At the r2SCAN level, ZrTi3As2 (I4mm) shows an ε″ (interband, 3 eV) of 11 and an ε″ (interband, 5 eV) of 10. At the r2SCAN level, NiAuSn₄ (P2₁/c) shows an ε″ (interband, 3 eV) of 14 and an ε″ (interband, 5 eV) of 4.9. According to r2SCAN, V₃Zn₃N (Fd-3m) has an ε″ (interband, 3 eV) of 20 and an ε″ (interband, 5 eV) of 8.5. According to r2SCAN, Sr2Au3GaGe4 (P-4m2) has an ε″ (interband, 0.5 eV) of 96, an ε″ (interband, 0.75 eV) of 38, an ε″ (interband, 1 eV) of 25, an ε″ (interband, 1.25 eV) of 17, an ε″ (interband, 1.5 eV) of 18 and an ε″ (interband, 2 eV) of 15. According to r2SCAN+rVV10, TaP₂Se₆ (R3) has an ε″ (interband, 0.5 eV) of 12, an ε″ (interband, 0.75 eV) of 13, an ε″ (interband, 1 eV) of 2.9, an ε″ (interband, 1.25 eV) of 0.82, an ε″ (interband, 1.5 eV) of 3.9 and an ε″ (interband, 2 eV) of 11. According to r2SCAN, Au₆Zn₈Ga (R-3) has an ε″ (interband, 3 eV) of 13 and an ε″ (interband, 5 eV) of 4.2. At the r2SCAN+rVV10 level, YMgBi₂ (P4/nmm) shows an ε″ (interband, 0.5 eV) of 29, an ε″ (interband, 0.75 eV) of 27, an ε″ (interband, 1 eV) of 23, an ε″ (interband, 1.25 eV) of 14, an ε″ (interband, 1.5 eV) of 14 and an ε″ (interband, 2 eV) of 20. According to r2SCAN, Y₄Pd₃Pt (Pmm2) has an ε″ (interband, 3 eV) of 9.6 and an ε″ (interband, 5 eV) of 7.1. At the r2SCAN level, Ta₂Rh₂Pt (C2/m) shows an ε″ (interband, 3 eV) of 22 and an ε″ (interband, 5 eV) of 12. At the r2SCAN level, YAu₄Zn₆ (P-6m2) shows an ε″ (interband, 0.5 eV) of 110, an ε″ (interband, 0.75 eV) of 61, an ε″ (interband, 1 eV) of 52, an ε″ (interband, 1.25 eV) of 39, an ε″ (interband, 1.5 eV) of 25 and an ε″ (interband, 2 eV) of 17. According to r2SCAN, Zr₃Rh₂Pd (Cmmm) has an ε″ (interband, 3 eV) of 9.5 and an ε″ (interband, 5 eV) of 13. At the r2SCAN level, La₃Ir₂ (R-3) shows an ε″ (interband, 3 eV) of 16 and an ε″ (interband, 5 eV) of 8.4. At the r2SCAN level, SrPt2Al3 (C2/m) shows an ε″ (interband, 0.5 eV) of 83, an ε″ (interband, 0.75 eV) of 64, an ε″ (interband, 1 eV) of 42, an ε″ (interband, 1.25 eV) of 34, an ε″ (interband, 1.5 eV) of 25 and an ε″ (interband, 2 eV) of 12. According to r2SCAN, La₄Ir₂S (C2/m) has an ε″ (interband, 0.5 eV) of 38, an ε″ (interband, 0.75 eV) of 26, an ε″ (interband, 1 eV) of 28, an ε″ (interband, 1.25 eV) of 17, an ε″ (interband, 1.5 eV) of 11 and an ε″ (interband, 2 eV) of 6.5. According to r2SCAN, HfCo₂SiB (I4mm) has an ε″ (interband, 0.5 eV) of 51, an ε″ (interband, 0.75 eV) of 35, an ε″ (interband, 1 eV) of 25, an ε″ (interband, 1.25 eV) of 25, an ε″ (interband, 1.5 eV) of 26 and an ε″ (interband, 2 eV) of 19. At the r2SCAN level, LaAu₅Ga₂ (Immm) shows an ε″ (interband, 3 eV) of 8.0 and an ε″ (interband, 5 eV) of 6.7. At the r2SCAN level, PdAg2Zn3 (Cmmm) shows an ε″ (interband, 3 eV) of 6.3 and an ε″ (interband, 5 eV) of 4.6. At the r2SCAN+rVV10 level, Y₆AuTe₃Se₂ (C2/m) shows an ε″ (interband, 3 eV) of 4.6 and an ε″ (interband, 5 eV) of 8.2. At the r2SCAN level, SnSiP3 (Pnma) shows an ε″ (interband, 0.5 eV) of 11, an ε″ (interband, 0.75 eV) of 6.1, an ε″ (interband, 1 eV) of 6.2, an ε″ (interband, 1.25 eV) of 7.4, an ε″ (interband, 1.5 eV) of 13 and an ε″ (interband, 2 eV) of 16. According to r2SCAN, Y₃Au₄Al₄ (Immm) has an ε″ (interband, 3 eV) of 9.0 and an ε″ (interband, 5 eV) of 7.8. At the r2SCAN level, Ti4VMn5 (P4/mmm) shows an ε″ (interband, 3 eV) of 20 and an ε″ (interband, 5 eV) of 11. At the r2SCAN level, Sr2Ag7In (P-4m2) shows an ε″ (interband, 0.5 eV) of 118, an ε″ (interband, 0.75 eV) of 52, an ε″ (interband, 1 eV) of 38, an ε″ (interband, 1.25 eV) of 24, an ε″ (interband, 1.5 eV) of 16 and an ε″ (interband, 2 eV) of 7.5. According to r2SCAN, Ni₃Cu₂Ge₂ (R-3m) has an ε″ (interband, 3 eV) of 10 and an ε″ (interband, 5 eV) of 9.6. At the r2SCAN level, EuGa2Al2 (I4/mmm) shows an ε″ (interband, 0.5 eV) of 55, an ε″ (interband, 0.75 eV) of 37, an ε″ (interband, 1 eV) of 29, an ε″ (interband, 1.25 eV) of 25, an ε″ (interband, 1.5 eV) of 24 and an ε″ (interband, 2 eV) of 21. At the r2SCAN level, YPt₃Si (P4mm) shows an ε″ (interband, 3 eV) of 12 and an ε″ (interband, 5 eV) of 6.2. According to r2SCAN, Hf4Zr3Ti (Pmm2) has an ε″ (interband, 0.5 eV) of 63, an ε″ (interband, 0.75 eV) of 47, an ε″ (interband, 1 eV) of 40, an ε″ (interband, 1.25 eV) of 33, an ε″ (interband, 1.5 eV) of 31 and an ε″ (interband, 2 eV) of 28. According to r2SCAN, V₆SiC₄ (Cmcm) has an ε″ (interband, 0.5 eV) of 79, an ε″ (interband, 0.75 eV) of 68, an ε″ (interband, 1 eV) of 49, an ε″ (interband, 1.25 eV) of 36, an ε″ (interband, 1.5 eV) of 27 and an ε″ (interband, 2 eV) of 18. At the r2SCAN+rVV10 level, Sr₄TlSb₃O (I4/mcm) shows an ε″ (interband, 3 eV) of 10 and an ε″ (interband, 5 eV) of 5.5. According to r2SCAN, YbMgGa4 (P-6m2) has an ε″ (interband, 0.5 eV) of 20, an ε″ (interband, 0.75 eV) of 34, an ε″ (interband, 1 eV) of 36, an ε″ (interband, 1.25 eV) of 36, an ε″ (interband, 1.5 eV) of 27 and an ε″ (interband, 2 eV) of 33. At the r2SCAN level, ScTiAl (P63/mmc) shows an ε″ (interband, 0.5 eV) of 33, an ε″ (interband, 0.75 eV) of 29, an ε″ (interband, 1 eV) of 34, an ε″ (interband, 1.25 eV) of 40, an ε″ (interband, 1.5 eV) of 29 and an ε″ (interband, 2 eV) of 21. At the r2SCAN level, Ba2Zn6Si3 (P-62m) shows an ε″ (interband, 3 eV) of 19 and an ε″ (interband, 5 eV) of 6.5. At the r2SCAN level, YNi2Al5 (Immm) shows an ε″ (interband, 3 eV) of 15 and an ε″ (interband, 5 eV) of 8.5.